| Formula | Case | Functional | Remark | Defect-induced shift of the same atom's O K-edge onset [eV] | Defect-induced shift of the same atom's O K-edge absorption centroid [eV] |
|---|---|---|---|---|---|
| low-density a-InGaZnO₄ (ρ = 5.24 g/cm³) | O atom (neighbours Ga at 1.86 Å (which has 3 O), Zn at 1.87 Å (4 O), In at 2.06 Å (6 O); 2.84 Å from the defect) at an O vacancy (charge 0; the missing O was bonded to 1 In, 1 Ga and 1 Zn; nearest metals Ga at 1.4 Å, Zn at 1.8 Å, In at 2.2 Å, Zn at 3.0 Å and In at 3.5 Å) | r2SCAN with half a core hole | such values missed their lab check; a learned potential made the glass | -0.51 | -0.12 |